Calculated properties

compound	space group	method	remark	energy relative to the composition-weighted average of Ir₂PdNiSi₄ and Ir₂PdNiGe₄ in their Pm forms [meV atom⁻¹]
Ir2PdNiSi2Ge2	Pm	DFT (r2SCAN)	doubtful: it includes the strain energy of another functional's geometry	40.49